Calculated properties

Formula, Symmetry, Case, Theory, "Molecular H2O adsorption energy (DFT, r2SCAN) [eV]"
rhombohedral Co2GeSi3(0001), R-3m, -, DFT-r2SCAN, -0.13
hexagonal VB2(10-11), -, -, DFT-r2SCAN, -0.60
hexagonal Mn2FeN3(0001), P63/mmc, -, DFT-r2SCAN, -0.59
rhombohedral Bi26ThTe11Se8S3(0001), R3, -, DFT-r2SCAN, -0.65
monoclinic NaMnZnIn14As16(10-1), C2, -, DFT-r2SCAN, -0.80
Ni2Ge, P4/nmm, (111) surface, DFT-r2SCAN, -0.40
monoclinic Ga9Ge2BiAs6(100), C2, -, DFT-r2SCAN, -0.83
Hf5In3N3, R3m, (0001) surface, DFT-r2SCAN, -0.33